First-principles data

At the r2SCAN level, hexagonal Zr4ZnGaN2 (space group P-6m2) shows a plasma frequency of 2.86 eV, an rms Fermi velocity ⟨v_F²⟩^(1/2) of 3.74 ×10⁵ m/s, a ρλ of 23.9 ×10⁻¹⁶ Ω m², a ħω_p,min of 2.42 eV, a ħω_p (max) of 3.05 eV and a resistivity × MFP along the best axis of 21.9 ×10⁻¹⁶ Ω m².